Ga3P2Sb in P3m1 by PBE -> volume 23.7 Å³/atom
CdZrNSb in P3m1 by PET-OMat-S (machine-learned potential) (remark: without LO-TO splitting) -> highest zone-center phonon 679 cm-1
W2NaO6 in Fm-3m by WC (remark: doubtful: it includes the strain energy of another functional's geometry) -> formation energy -2.24 eV/atom
EuGe2Si4C8 in Imm2 by PBE+U -> largest spin moment on one atom 6.690 μB